Simulation summary

| crystal | system | theory | remark | energy of segregation from the centre of the film (negative if exothermic) [eV per Al] |
|---|---|---|---|---|
| substrate-free ZrO₂ film 6 cation layers thick, cut parallel to the (-111) plane of the monoclinic P21/c crystal | bare, doped with 1 Al for Zr and 1 F for O per 44 Å² cell, dopants in the outermost cation layer | PBEsol on r²SCAN+rVV10 geometries | the same calculation in r2SCAN+rVV10 missed its lab check | -0.956 |